Calculated properties

Mn2FeSi (F-43m) | r²SCAN | net magnetic moment μ: 0.5 μB/atom
AuCN (P6mm) | r²SCAN | net magnetic moment μ: 0.0 μB/atom
Bi4Si3O12 (I-43m) | r²SCAN | net magnetic moment μ: 0.0 μB/atom
monoclinic Cs2KI3 (C2/m) | HSEsol | net magnetic moment μ: 0.0 μB/atom
triclinic Te3SeO8 (P-1) | r2SCAN+D4 | net magnetic moment μ: 0.0 μB/atom
Ta2Nb3Os4 (I4/mmm) | r²SCAN | net magnetic moment μ: 0.0 μB/atom
rhombohedral YO(OH) (yttrium oxyhydroxide) (R3) | GGA-PBE | net magnetic moment μ: 0.0 μB/atom
hexagonal U3IrPt2Sn3 (P-6) | GGA-PBE | net magnetic moment μ: 0.9 μB/atom
monoclinic TlLaOSe (C2/m) | r²SCAN | net magnetic moment μ: 0.0 μB/atom
Y2Co3Zn14 (R-3m) | GGA-PBE | net magnetic moment μ: 0.0 μB/atom
triclinic LiZr3I6 (P-1) | r2SCAN+D3 | net magnetic moment μ: 0.0 μB/atom
orthorhombic LuCoBe (Pnma) | r²SCAN | net magnetic moment μ: 0.0 μB/atom